DFT results

indium zinc oxide (amorphous, 1 In per 5 Zn), O atom (bonded to 4 Zn; 2.54 Å from the defect) at an O vacancy (charge +2; the missing O was bonded to 2 In and 2 Zn; nearest metals Zn at 2.0 Å, In at 2.4 Å, Zn at 2.6 Å, In at 2.9 Å and Zn at 3.3 Å) / DFT-r2SCAN (remark: not checked against measurements; a learned potential made the glass; without the cell's charged background, about 0.2 eV higher per unit of positive charge; with the core hole its sign may differ) / O 1s XPS binding energy shift (initial-state approximation) referenced to the mean of all O sites in the defect-free film: 0.24 eV / O 1s binding energy shift in the initial-state approximation, relative to the same atom without the defect: 0.57 eV
gallium zinc oxide (amorphous, 1 Ga per 2 Zn), O atom (bonded to 1 Ga and 3 Zn; 3.97 Å from the defect) at interstitial H (charge +1; as a hydroxyl; nearest metals Zn at 2.3 Å, Zn at 2.5 Å, Ga at 2.6 Å, Zn at 2.8 Å and Ga at 2.9 Å) / DFT-r2SCAN (remark: not checked against measurements; a learned potential made the glass; includes a lasting rearrangement of the glass; without the cell's charged background, about 0.2 eV higher per unit of positive charge; with the core hole its sign may differ) / O 1s XPS binding energy shift (initial-state approximation) referenced to the mean of all O sites in the defect-free film: 0.46 eV / O 1s binding energy shift in the initial-state approximation, relative to the same atom without the defect: 0.37 eV
gallium zinc oxide (amorphous, 1 Ga per 5 Zn), O atom (bonded to 4 Zn; 3.36 Å from the defect) at an O vacancy holding two H (charge 0; as two H on metals; the missing O was bonded to 1 Ga and 3 Zn; nearest metals Ga at 1.8 Å, Zn at 2.0 Å, Zn at 2.7 Å, Zn at 2.8 Å and Zn at 3.1 Å) / DFT-r2SCAN (remark: not checked against measurements; a learned potential made the glass; with the core hole its sign may differ) / O 1s XPS binding energy shift (initial-state approximation) referenced to the mean of all O sites in the defect-free film: 0.13 eV / O 1s binding energy shift in the initial-state approximation, relative to the same atom without the defect: 0.02 eV
amorphous InGaZnO4 with a low mass density of 5.53 g cm⁻³, O atom (bonded to 4 In; 3.60 Å from the defect) at an O vacancy with one H 2.6 Å away (charge -1; as H on metal; the missing O was bonded to 2 In and 1 Zn; the metals nearest to the vacant site are In at 1.5 Å, In at 1.9 Å, Zn at 3.3 Å, Zn at 3.4 Å and Zn at 3.5 Å) / DFT-r2SCAN (remark: not checked against measurements; a learned potential made the glass; the structure isn't a minimum in HSE06; metals trap two of the electrons, and in HSE06 such forms are almost never as stable as charge +1; without the cell's charged background, about 0.2 eV higher per unit of positive charge; with the core hole its sign may differ) / O 1s XPS binding energy shift (initial-state approximation) referenced to the mean of all O sites in the defect-free film: -0.11 eV / O 1s binding energy shift in the initial-state approximation, relative to the same atom without the defect: -0.02 eV
a-In–Ga–Zn–O with cation ratio In:Ga:Zn = 1:1:2, O atom (neighbours Ga at 1.85 Å (which has 4 O), Zn at 1.92 Å (5 O), In at 2.04 Å (5 O); 3.28 Å from the defect) at an O vacancy (charge 0; the missing O was bonded to 1 In, 1 Ga and 2 Zn; nearest metals Ga at 1.6 Å, In at 1.6 Å, Zn at 2.7 Å, Zn at 2.9 Å and Ga at 3.1 Å) / DFT-r2SCAN (remark: not checked against measurements; a learned potential made the glass; with the core hole its sign may differ) / O 1s XPS binding energy shift (initial-state approximation) referenced to the mean of all O sites in the defect-free film: -0.28 eV / O 1s binding energy shift in the initial-state approximation, relative to the same atom without the defect: -0.46 eV
indium gallium oxide (amorphous, 3 In per 1 Ga), O atom (bonded to 2 In and 1 Ga; 2.78 Å from the defect) at an O vacancy holding one H (charge +1; as H on metal; the missing O was bonded to 4 In; nearest metals In at 2.2 Å, In at 2.4 Å, In at 2.6 Å, In at 2.7 Å and Ga at 2.9 Å) / DFT-r2SCAN (remark: not checked against measurements; a learned potential made the glass; without the cell's charged background, about 0.2 eV higher per unit of positive charge; with the core hole its sign may differ) / O 1s XPS binding energy shift (initial-state approximation) referenced to the mean of all O sites in the defect-free film: -0.09 eV / O 1s binding energy shift in the initial-state approximation, relative to the same atom without the defect: 0.16 eV
indium zinc oxide (amorphous, 2 In per 1 Zn), O atom (bonded to 3 In; 2.80 Å from the defect) at an O vacancy holding one H (charge +1; as H on metal; the missing O was bonded to 2 In and 2 Zn; nearest metals Zn at 2.2 Å, Zn at 2.3 Å, In at 2.3 Å, In at 2.6 Å and In at 3.0 Å) / DFT-r2SCAN (remark: not checked against measurements; a learned potential made the glass; without the cell's charged background, about 0.2 eV higher per unit of positive charge; with the core hole its sign may differ) / O 1s XPS binding energy shift (initial-state approximation) referenced to the mean of all O sites in the defect-free film: -0.04 eV / O 1s binding energy shift in the initial-state approximation, relative to the same atom without the defect: 0.19 eV
indium zinc oxide (amorphous, 1 In per 2 Zn), O atom (bonded to 1 In and 3 Zn; 2.59 Å from the defect) at an O vacancy with one H 4.2 Å away (charge -1; as H on metal; the missing O was bonded to 2 In and 2 Zn; the metals nearest to the vacant site are In at 1.6 Å, Zn at 2.0 Å, Zn at 2.5 Å, In at 3.1 Å and Zn at 3.3 Å) / DFT-r2SCAN (remark: not checked against measurements; a learned potential made the glass; it may ionize in a larger cell; metals trap two of the electrons, and in HSE06 such forms are almost never as stable as charge +1; without the cell's charged background, about 0.2 eV higher per unit of positive charge; with the core hole its sign may differ) / O 1s XPS binding energy shift (initial-state approximation) referenced to the mean of all O sites in the defect-free film: -0.43 eV / O 1s binding energy shift in the initial-state approximation, relative to the same atom without the defect: -0.26 eV
a-In2O3, O atom (bonded to 3 In; 3.27 Å from the defect) at interstitial H (charge -1; as a hydroxyl; nearest metals In at 2.6 Å, In at 2.7 Å, In at 2.8 Å, In at 3.5 Å and In at 3.6 Å) / DFT-r2SCAN (remark: not checked against measurements; a learned potential made the glass; the structure isn't a minimum in HSE06; it may ionize in a larger cell; metals trap two of the electrons, and in HSE06 such forms are almost never as stable as charge +1; includes a lasting rearrangement of the glass; without the cell's charged background, about 0.2 eV higher per unit of positive charge; with the core hole its sign may differ) / O 1s XPS binding energy shift (initial-state approximation) referenced to the mean of all O sites in the defect-free film: -0.46 eV / O 1s binding energy shift in the initial-state approximation, relative to the same atom without the defect: 0.23 eV
indium zinc oxide (amorphous, 1 In per 3 Zn), O atom (bonded to 4 Zn; 2.41 Å from the defect) at interstitial H (charge +1; as a hydroxyl; nearest metals Zn at 2.4 Å, Zn at 2.4 Å, Zn at 2.6 Å, Zn at 2.6 Å and In at 2.6 Å) / DFT-r2SCAN (remark: not checked against measurements; a learned potential made the glass; without the cell's charged background, about 0.2 eV higher per unit of positive charge; with the core hole its sign may differ) / O 1s XPS binding energy shift (initial-state approximation) referenced to the mean of all O sites in the defect-free film: -0.09 eV / O 1s binding energy shift in the initial-state approximation, relative to the same atom without the defect: -0.05 eV
amorphous In-Ga-Zn oxide (In:Ga:Zn = 1:4:1), O atom (bonded to 3 Ga; 2.68 Å from the defect) at an O vacancy (charge 0; the missing O was bonded to 2 Ga and 1 Zn; nearest metals Ga at 1.5 Å, Ga at 1.6 Å, Zn at 2.7 Å, Ga at 3.0 Å and Ga at 3.5 Å) / DFT-r2SCAN (remark: not checked against measurements; a learned potential made the glass; with the core hole its sign may differ) / O 1s XPS binding energy shift (initial-state approximation) referenced to the mean of all O sites in the defect-free film: 0.22 eV / O 1s binding energy shift in the initial-state approximation, relative to the same atom without the defect: 0.40 eV
a-In–Ga–Zn–O with cation ratio In:Ga:Zn = 2:3:1, O atom (bonded to 3 In and 1 Ga; 3.38 Å from the defect) at interstitial H (charge -1; as a hydroxyl; nearest metals Ga at 2.5 Å, In at 2.7 Å, In at 2.8 Å, In at 3.0 Å and Ga at 3.0 Å) / DFT-r2SCAN (remark: not checked against measurements; a learned potential made the glass; it may ionize in a larger cell; metals trap two of the electrons, and in HSE06 such forms are almost never as stable as charge +1; without the cell's charged background, about 0.2 eV higher per unit of positive charge; with the core hole its sign may differ) / O 1s XPS binding energy shift (initial-state approximation) referenced to the mean of all O sites in the defect-free film: 0.47 eV / O 1s binding energy shift in the initial-state approximation, relative to the same atom without the defect: 0.00 eV
amorphous Ga-Zn oxide (Ga:Zn = 2:1), O atom (bonded to 3 Ga; 2.68 Å from the defect) at an O vacancy holding one H (charge -1; as H on metal; the missing O was bonded to 2 Ga and 1 Zn; nearest metals Ga at 1.6 Å, Zn at 1.8 Å, Ga at 3.1 Å, Zn at 3.4 Å and Ga at 3.5 Å) / DFT-r2SCAN (remark: not checked against measurements; a learned potential made the glass; metals trap two of the electrons; without the cell's charged background, about 0.2 eV higher per unit of positive charge; with the core hole its sign may differ) / O 1s XPS binding energy shift (initial-state approximation) referenced to the mean of all O sites in the defect-free film: 0.15 eV / O 1s binding energy shift in the initial-state approximation, relative to the same atom without the defect: 0.15 eV
amorphous Ga2O3, O atom (neighbours Ga at 1.77 Å (which has 4 O), Ga at 1.90 Å (5 O), Ga at 1.97 Å (6 O); 2.58 Å from the defect) at interstitial H (charge -1; as H on metal; nearest metals Ga at 1.6 Å, Ga at 2.0 Å, Ga at 3.1 Å, Ga at 3.6 Å and Ga at 3.6 Å) / DFT-r2SCAN (remark: not checked against measurements; a learned potential made the glass; usually not the lowest form at this charge; without the cell's charged background, about 0.2 eV higher per unit of positive charge; with the core hole its sign may differ) / O 1s XPS binding energy shift (initial-state approximation) referenced to the mean of all O sites in the defect-free film: -0.62 eV / O 1s binding energy shift in the initial-state approximation, relative to the same atom without the defect: -1.08 eV
a-In–Ga–Zn–O with cation ratio In:Ga:Zn = 2:1:3, O atom (neighbours Zn at 1.98 Å (which has 3 O), In at 2.09 Å (5 O), In at 2.18 Å (6 O), In at 2.18 Å (4 O); 2.59 Å from the defect) at an O vacancy holding one H (charge +1; as H on metal; the missing O was bonded to 2 In and 2 Zn; nearest metals Zn at 1.8 Å, In at 2.0 Å, In at 2.5 Å, Zn at 2.7 Å and In at 3.5 Å) / DFT-r2SCAN (remark: not checked against measurements; a learned potential made the glass; without the cell's charged background, about 0.2 eV higher per unit of positive charge; with the core hole its sign may differ) / O 1s XPS binding energy shift (initial-state approximation) referenced to the mean of all O sites in the defect-free film: 0.02 eV / O 1s binding energy shift in the initial-state approximation, relative to the same atom without the defect: 0.39 eV
gallium zinc oxide (amorphous, 5 Ga per 1 Zn), O atom (bonded to 3 Ga; 3.03 Å from the defect) at interstitial H (charge -1; as a hydroxyl; nearest metals Ga at 2.4 Å, Ga at 2.5 Å, Ga at 2.6 Å, Ga at 3.1 Å and Ga at 3.2 Å) / DFT-r2SCAN (remark: not checked against measurements; a learned potential made the glass; metals trap two of the electrons; includes a lasting rearrangement of the glass; without the cell's charged background, about 0.2 eV higher per unit of positive charge; with the core hole its sign may differ) / O 1s XPS binding energy shift (initial-state approximation) referenced to the mean of all O sites in the defect-free film: 0.10 eV / O 1s binding energy shift in the initial-state approximation, relative to the same atom without the defect: 0.20 eV
indium gallium oxide (amorphous, 1 In per 1 Ga), O atom (bonded to 1 In and 2 Ga; to 1 In and 3 Ga without the defect; 3.82 Å from the defect) at interstitial H (charge -1; as a hydroxyl; nearest metals Ga at 2.4 Å, In at 2.5 Å, In at 2.6 Å, Ga at 2.6 Å and Ga at 2.8 Å) / DFT-r2SCAN (remark: not checked against measurements; a learned potential made the glass; it may ionize in a larger cell; metals trap two of the electrons, and in HSE06 such forms are almost never as stable as charge +1; includes a lasting rearrangement of the glass; without the cell's charged background, about 0.2 eV higher per unit of positive charge; with the core hole its sign may differ) / O 1s XPS binding energy shift (initial-state approximation) referenced to the mean of all O sites in the defect-free film: -0.41 eV / O 1s binding energy shift in the initial-state approximation, relative to the same atom without the defect: 0.03 eV
a-In–Ga–Zn–O with cation ratio In:Ga:Zn = 5:1:6, O atom (bonded to 1 In and 3 Zn; 2.86 Å from the defect) at interstitial H (charge -1; as a hydroxyl; nearest metals Zn at 2.3 Å, Zn at 2.4 Å, Zn at 2.5 Å, In at 2.5 Å and Zn at 2.8 Å) / DFT-r2SCAN (remark: not checked against measurements; a learned potential made the glass; it may ionize in a larger cell; metals trap two of the electrons, and in HSE06 such forms are almost never as stable as charge +1; without the cell's charged background, about 0.2 eV higher per unit of positive charge; with the core hole its sign may differ) / O 1s XPS binding energy shift (initial-state approximation) referenced to the mean of all O sites in the defect-free film: -0.17 eV / O 1s binding energy shift in the initial-state approximation, relative to the same atom without the defect: -0.29 eV
amorphous Ga-Zn oxide (Ga:Zn = 1:1), O atom (bonded to 2 Ga and 2 Zn; 3.03 Å from the defect) at an O vacancy (charge +2; the missing O was bonded to 1 Ga and 2 Zn; nearest metals Zn at 2.5 Å, Zn at 2.5 Å, Ga at 2.8 Å, Ga at 3.1 Å and Ga at 3.4 Å) / DFT-r2SCAN (remark: not checked against measurements; a learned potential made the glass; includes a lasting rearrangement of the glass; without the cell's charged background, about 0.2 eV higher per unit of positive charge; with the core hole its sign may differ) / O 1s XPS binding energy shift (initial-state approximation) referenced to the mean of all O sites in the defect-free film: 0.62 eV / O 1s binding energy shift in the initial-state approximation, relative to the same atom without the defect: -0.01 eV
amorphous In-Ga-Zn oxide (In:Ga:Zn = 1:1:4), O atom (bonded to 1 In, 1 Ga and 1 Zn; 3.84 Å from the defect) at interstitial H (charge -1; as H on metal; nearest metals Zn at 1.6 Å, Zn at 1.8 Å, Zn at 2.7 Å, Zn at 3.0 Å and Ga at 3.1 Å) / DFT-r2SCAN (remark: not checked against measurements; a learned potential made the glass; usually not the lowest form at this charge; without the cell's charged background, about 0.2 eV higher per unit of positive charge; with the core hole its sign may differ) / O 1s XPS binding energy shift (initial-state approximation) referenced to the mean of all O sites in the defect-free film: -0.50 eV / O 1s binding energy shift in the initial-state approximation, relative to the same atom without the defect: 0.10 eV
amorphous In-Ga-Zn oxide (In:Ga:Zn = 2:1:2), O atom (neighbours Zn at 1.96 Å (which has 4 O), Zn at 2.09 Å (4 O), In at 2.18 Å (5 O), In at 2.20 Å (5 O)), defect-free, quenched sample 5 / DFT-r2SCAN (remark: not checked against measurements; a learned potential made the glass) / O 1s XPS binding energy shift (initial-state approximation) referenced to the mean of all O sites in the defect-free film: -0.10 eV
a-In–Ga–Zn–O with cation ratio In:Ga:Zn = 3:1:2, O atom (bonded to 4 In; 3.60 Å from the defect) at interstitial H (charge -1; as H on metal; nearest metals In at 1.9 Å, In at 2.0 Å, Zn at 2.3 Å, Zn at 2.8 Å and In at 3.2 Å) / DFT-r2SCAN (remark: not checked against measurements; a learned potential made the glass; usually not the lowest form at this charge; without the cell's charged background, about 0.2 eV higher per unit of positive charge; with the core hole its sign may differ) / O 1s XPS binding energy shift (initial-state approximation) referenced to the mean of all O sites in the defect-free film: 0.09 eV / O 1s binding energy shift in the initial-state approximation, relative to the same atom without the defect: -0.14 eV
amorphous In-Ga-Zn oxide (In:Ga:Zn = 1:2:1), O atom (bonded to 2 In and 1 Ga; 3.29 Å from the defect) at interstitial H (charge -1; as H on metal; nearest metals Ga at 1.7 Å, In at 2.1 Å, Zn at 3.5 Å, Ga at 3.6 Å and Ga at 3.8 Å) / DFT-r2SCAN (remark: not checked against measurements; a learned potential made the glass; usually not the lowest form at this charge; includes a lasting rearrangement of the glass; without the cell's charged background, about 0.2 eV higher per unit of positive charge; with the core hole its sign may differ) / O 1s XPS binding energy shift (initial-state approximation) referenced to the mean of all O sites in the defect-free film: -0.05 eV / O 1s binding energy shift in the initial-state approximation, relative to the same atom without the defect: 0.23 eV
a-In–Ga–Zn–O with cation ratio In:Ga:Zn = 2:1:1, O atom (bonded to 3 In and 1 Ga; 3.16 Å from the defect) at interstitial H (charge -1; as H on metal; nearest metals In at 1.8 Å, In at 1.9 Å, Zn at 2.7 Å, Zn at 3.0 Å and In at 3.2 Å) / DFT-r2SCAN (remark: not checked against measurements; a learned potential made the glass; usually not the lowest form at this charge; without the cell's charged background, about 0.2 eV higher per unit of positive charge; with the core hole its sign may differ) / O 1s XPS binding energy shift (initial-state approximation) referenced to the mean of all O sites in the defect-free film: -0.36 eV / O 1s binding energy shift in the initial-state approximation, relative to the same atom without the defect: 0.27 eV